Calculated properties

## Ba<sub>2</sub>Ca<sub>3</sub>Ag<sub>2</sub> (No. 12)
PET-MAD-S 1.6 (machine-learned potential) results
remark: doubtful: it relaxed to a cell whose proportions differ from the given one's by over 8%; without LO-TO splitting
highest zone-center phonon frequency: 164 cm-1

## CsRbCaCl<sub>4</sub>(100) slab (No. 107), 13.3-Å-thick slab
vdW-DF-C09 results
ionization energy: 5.8 eV

## Mg2Al2S2Se3 (P-3m1)
rVV10 results
elastic constant C13: 16.13 GPa
elastic constant C33: 60.70 GPa
elastic constant C44: 12.78 GPa
Poisson's ratio (Hill average): 0.274

## Mg2HfZrRh2Ga2 (P-4m2)
HSE06 hybrid DFT results
density of states within about 0.4 eV of the Fermi level: 0.354 states/eV per atom